Within RPBE//rev-vdW-DF2, the reaction Al(CH3)3F* → Al(CH3)3* + F* on Al-terminated RuAl(100) precovered with 16.7 F per nm² (1.07 nm² cell) (remark: this method puts whole depositions too far uphill; the surface itself rearranges; an adsorbed state may be short-lived; the search may have missed a lower arrangement of the layer) is found to have a ΔE of reaction with adsorbates at infinite separation of 0.11 eV.

Within DFT (PBEsol), rutile-phase TiO2 containing 1 Al and 1 Ta in place of Ti atoms per 8 formula units (lowest arrangement found, (001) film at -2% biaxial strain, space group Cm, the ideal rutile cell's axes a ≤ b) (remark: the same calculation in r2SCAN+rVV10 missed its lab check; the cell is polar, so this may be a frozen ferroelectric's response; r2SCAN+rVV10 missed a lab check of how strain shifts anatase's soft mode; undoped rutile TiO2 comes out much too soft) is found to have a wavenumber of the soft transverse optical phonon polarised along a of 98 cm-1, a soft-mode frequency (E ∥ b) of 98 cm-1, a wavenumber of the soft transverse optical phonon polarised along c of 134 cm-1, a Δε_soft/ε_ion along a of 0.10, a fraction of the b-axis ionic permittivity due to the soft mode of 0.10 and a fraction of the c-axis ionic permittivity due to the soft mode of 0.13.